Simulation summary

amorphous form of Ga₂O₃, Ga atom (bonded to 4 O; to 5 O without the defect; 2.43 Å from the defect) at interstitial H (charge +1; as a hydroxyl; nearest metals Ga at 2.4 Å, Ga at 2.5 Å, Ga at 2.6 Å, Ga at 2.7 Å and Ga at 3.2 Å) by r²SCAN (remark: not checked against measurements; a learned potential made the glass; without the cell's charged background, about 0.2 eV higher per unit of positive charge; with the core hole its sign may differ) → initial-state ΔBE(Ga 1s) vs. the Ga mean in the defect-free film 0.37 eV, Ga 1s binding energy shift without final-state effects, relative to the same atom in the absence of the defect 0.26 eV
reactant complex of the gas-phase reaction HfCp2Cl2 + Si(OH)(NH2)3 → Hf(OSi(NH2)3)CpCl2 + CpH, singlet; second reactant: a molecular model of a silanol on nitride; surface modeled: silicon nitride by PBE0-D3(BJ)//ωB97X-D3(BJ) (remark: not checked against measurements) → 298 K enthalpy referenced to the isolated reactants -38.6 kJ mol⁻¹
clean Si-terminated MoSi₂(001) surface (C11b), as-cut d12 = 1.33 Å, second layer (Si), 1x1 surface unit cell by r²SCAN (remark: not checked against measurements) → interband share of electron reflection 0.00
amorphous In-Zn-O with In:Zn = 1:5, O atom (bonded to 1 In and 3 Zn at 1.97 to 2.13 Å), pristine, quenched model 1 by LAK on r2SCAN geometries (remark: such values missed their lab check; a learned potential made the glass) → ¹⁷O NMR quadrupolar coupling parameter C_Q -2.16 MHz
initially bare Al(110), after adsorbing 2.2 O per nm², reaction 1/2 O2(g) → O(surface), 0.90 nm² cell by rev-vdW-DF2//r2SCAN+rVV10 (remark: r2SCAN+rVV10 missed its lab check) → integral reaction energy at this coverage, averaged from zero coverage -4.18 eV, mean energy change of the reaction on going from 1.1 nm⁻² to this coverage -4.26 eV
amorphous In-Zn-O with In:Zn = 1:1, O atom (bonded to 4 In; 2.35 Å from the defect) at an O vacancy (charge 0; the missing O was bonded to 4 In; nearest metals In at 1.9 Å, In at 2.1 Å, In at 2.2 Å, In at 2.4 Å and Zn at 3.5 Å) by HSE06 on r2SCAN geometries (remark: such values missed their lab check; a learned potential made the glass; it may ionize in a larger cell) → ¹⁷O NMR quadrupolar coupling parameter C_Q 2.47 MHz
a vacancy of Zr in amorphous Ni50Zr50, mean over sites by PBEsol on r2SCAN geometries (remark: not checked against measurements; a learned potential made the glass; only 2 sites gave a value; sites were chosen for an easy hop of the host's atom) → activation barrier for an adjacent Zr atom to fill the vacancy 0.17 eV
A15 Mo3Si (Pm-3n), (111) top surface, current in that plane and perpendicular to [10-1], single crystal with fully diffuse surfaces by r2SCAN + a Boltzmann size-effect model (remark: not checked against measurements; its bulk resistivity comes from a calculation that missed its lab check) → thin-film resistivity at 295 K and 5 nm thickness 21.3 μΩ-cm, thin-film resistivity at 295 K and 10 nm thickness 17.2 μΩ-cm, thin-film resistivity at 295 K and 20 nm thickness 15.0 μΩ-cm